Calculated properties

With LAK with a full core hole on r2SCAN geometries, we obtain for the mean spectrum of 8 random O atoms in low-density a-InGaZnO4 model with ρ = 5.24 g·cm⁻³ (quenched structure 5, no defects, broadening of 1 eV, energy axis shifted so the ZnO peak matches experiment) (remark: not checked against measurements; a learned potential made the glass) a peak cross-section of the O K-edge absorption (the only peak) of 0.92 Mb.
Calculations on an O atom (neighbours Ga at 1.85 Å (which has 4 O), Ga at 1.87 Å (4 O), Ga at 1.91 Å (5 O); 2.41 Å from the defect) at an O vacancy (charge +2; the missing O was bonded to 1 In and 3 Ga; nearest metals Ga at 2.1 Å, Ga at 2.2 Å, Ga at 2.3 Å, In at 2.5 Å and Ga at 3.1 Å) in amorphous In-Ga-Zn oxide (In:Ga:Zn = 1:4:1) (1 eV broadening, energy scale calibrated to ZnO's measured peak) with LAK with a full core hole on r2SCAN geometries (remark: not checked against measurements; a learned potential made the glass; includes a lasting rearrangement of the glass) yield a peak cross-section of the O K-edge absorption (1st of 2 peaks) of 1.12 Mb and a peak cross-section of the O K-edge absorption (2nd of 2 peaks) of 0.94 Mb.
Calculations on an O atom (neighbours Ga at 1.92 Å (which has 4 O), In at 2.11 Å (5 O), In at 2.14 Å (6 O), Ga at 2.23 Å (6 O)) in amorphous indium-gallium oxide (1:2 In:Ga) (quenched structure 2, no defects, broadening of 1 eV, energy axis shifted so the ZnO peak matches experiment) with r2SCAN with half a core hole (remark: not checked against measurements; a learned potential made the glass) yield a peak cross-section of the O K-edge absorption (1st of 3 peaks) of 1.12 Mb, a peak cross-section of the O K-edge absorption (2nd of 3 peaks) of 1.25 Mb and a peak cross-section of the O K-edge absorption (3rd of 3 peaks) of 0.45 Mb.
With r2SCAN with a full core hole, we obtain for an O atom (neighbours Ga at 1.83 Å (which has 5 O), Zn at 1.92 Å (4 O), Zn at 1.93 Å (3 O); 2.93 Å from the defect) at an O vacancy (charge 0; the missing O was bonded to 1 Ga and 3 Zn; nearest metals Zn at 1.4 Å, Zn at 1.8 Å, Zn at 1.8 Å, Ga at 3.2 Å and Zn at 3.2 Å) in amorphous Ga-Zn oxide (Ga:Zn = 1:2) (1 eV broadening, energy scale calibrated to ZnO's measured peak) (remark: not checked against measurements; a learned potential made the glass; includes a lasting rearrangement of the glass) a peak cross-section of the O K-edge absorption (1st of 2 peaks) of 1.15 Mb and a peak cross-section of the O K-edge absorption (2nd of 2 peaks) of 0.38 Mb.
Calculations on an O atom (neighbours Ga at 1.81 Å (which has 4 O), Zn at 1.95 Å (4 O), Zn at 1.95 Å (4 O); 3.22 Å from the defect) at an O vacancy (charge 0; the missing O was bonded to 1 Ga and 3 Zn; nearest metals Zn at 1.4 Å, Zn at 1.8 Å, Zn at 1.9 Å, Ga at 3.0 Å and Zn at 3.4 Å) in amorphous gallium-zinc oxide (1:5 Ga:Zn) (spectrum broadened by 1 eV, photon energies calibrated using the experimental ZnO peak) with LAK with a full core hole on r2SCAN geometries (remark: not checked against measurements; a learned potential made the glass; includes a lasting rearrangement of the glass) yield a peak cross-section of the O K-edge absorption (1st of 3 peaks) of 1.10 Mb, a peak cross-section of the O K-edge absorption (2nd of 3 peaks) of 0.88 Mb and a peak cross-section of the O K-edge absorption (3rd of 3 peaks) of 0.39 Mb.
Calculations on an O atom (of a hydroxyl; neighbours Ga at 1.90 Å (which has 5 O), In at 2.08 Å (5 O); H at 0.987 Å; 0.99 Å from the defect) at interstitial H (charge +1; as a hydroxyl; nearest metals Ga at 2.5 Å, In at 2.7 Å, In at 2.8 Å, Ga at 3.1 Å and In at 3.1 Å) in amorphous indium-gallium oxide (2:1 In:Ga) (spectrum broadened by 1 eV, photon energies calibrated using the experimental ZnO peak) with r2SCAN with half a core hole (remark: not checked against measurements; a learned potential made the glass; includes a lasting rearrangement of the glass) yield a peak cross-section of the O K-edge absorption (1st of 3 peaks) of 0.84 Mb, a peak cross-section of the O K-edge absorption (2nd of 3 peaks) of 1.41 Mb and a peak cross-section of the O K-edge absorption (3rd of 3 peaks) of 0.47 Mb.
Calculations on an O atom (neighbours Ga at 1.80 Å (which has 4 O), Zn at 1.88 Å (4 O), Ga at 2.02 Å (5 O)) in amorphous gallium-zinc oxide (2:1 Ga:Zn) (quenched structure 1, no defects, broadening of 1 eV, energy axis shifted so the ZnO peak matches experiment) with r2SCAN with a full core hole (remark: not checked against measurements; a learned potential made the glass) yield a peak cross-section of the O K-edge absorption (1st of 3 peaks) of 1.21 Mb, a peak cross-section of the O K-edge absorption (2nd of 3 peaks) of 0.67 Mb and a peak cross-section of the O K-edge absorption (3rd of 3 peaks) of 0.54 Mb.
Calculations on an O atom (neighbours Zn at 2.09 Å (which has 4 O), In at 2.11 Å (5 O), Zn at 2.15 Å (5 O), In at 2.17 Å (6 O)) in amorphous indium-zinc oxide (5:1 In:Zn) (quenched structure 3, no defects, broadening of 1 eV, energy axis shifted so the ZnO peak matches experiment) with r2SCAN with half a core hole (remark: not checked against measurements; a learned potential made the glass) yield a peak cross-section of the O K-edge absorption (1st of 3 peaks) of 0.96 Mb, a peak cross-section of the O K-edge absorption (2nd of 3 peaks) of 1.23 Mb and a peak cross-section of the O K-edge absorption (3rd of 3 peaks) of 0.75 Mb.
Calculations on an O atom (neighbours Ga at 1.89 Å (which has 5 O), Ga at 1.90 Å (5 O), Zn at 1.90 Å (5 O)) in amorphous gallium-zinc oxide (5:1 Ga:Zn) (quenched structure 2, no defects, broadening of 1 eV, energy axis shifted so the ZnO peak matches experiment) with r2SCAN with a full core hole (remark: not checked against measurements; a learned potential made the glass) yield a peak cross-section of the O K-edge absorption (1st of 4 peaks) of 1.14 Mb, a peak cross-section of the O K-edge absorption (2nd of 4 peaks) of 0.58 Mb, a peak cross-section of the O K-edge absorption (3rd of 4 peaks) of 0.90 Mb and a peak cross-section of the O K-edge absorption (4th of 4 peaks) of 0.47 Mb.
Calculations on an O atom (neighbours Ga at 1.88 Å (which has 4 O), Ga at 2.09 Å (5 O), In at 2.15 Å (5 O)) in a-In–Ga–Zn–O with cation ratio In:Ga:Zn = 3:1:1 (quenched structure 6, no defects, broadening of 1 eV, energy axis shifted so the ZnO peak matches experiment) with LAK with a full core hole on r2SCAN geometries (remark: not checked against measurements; a learned potential made the glass) yield a peak cross-section of the O K-edge absorption (1st of 3 peaks) of 1.16 Mb, a peak cross-section of the O K-edge absorption (2nd of 3 peaks) of 0.80 Mb and a peak cross-section of the O K-edge absorption (3rd of 3 peaks) of 0.42 Mb.
With LAK with a full core hole on r2SCAN geometries, we obtain for an O atom (neighbours Ga at 1.83 Å (which has 4 O), In at 2.07 Å (6 O), In at 2.21 Å (6 O)) in a-In–Ga–Zn–O with cation ratio In:Ga:Zn = 2:3:1 (quenched structure 3, no defects, broadening of 1 eV, energy axis shifted so the ZnO peak matches experiment) (remark: not checked against measurements; a learned potential made the glass) a peak cross-section of the O K-edge absorption (1st of 3 peaks) of 0.77 Mb, a peak cross-section of the O K-edge absorption (2nd of 3 peaks) of 1.12 Mb and a peak cross-section of the O K-edge absorption (3rd of 3 peaks) of 0.35 Mb.
With LAK with a full core hole on r2SCAN geometries, we obtain for an O atom (neighbours Ga at 1.86 Å (which has 5 O), Zn at 2.01 Å (5 O), In at 2.13 Å (6 O)) in a-In–Ga–Zn–O with cation ratio In:Ga:Zn = 3:2:1 (quenched structure 2, no defects, broadening of 1 eV, energy axis shifted so the ZnO peak matches experiment) (remark: not checked against measurements; a learned potential made the glass) a peak cross-section of the O K-edge absorption (1st of 4 peaks) of 0.80 Mb, a peak cross-section of the O K-edge absorption (2nd of 4 peaks) of 0.82 Mb, a peak cross-section of the O K-edge absorption (3rd of 4 peaks) of 0.89 Mb and a peak cross-section of the O K-edge absorption (4th of 4 peaks) of 0.36 Mb.